{"formula": "SrCaSb", "sg": "I4/mmm", "xc": "r2SCAN and r2SCAN+rVV10", "low-frequency dielectric constant": 19.2}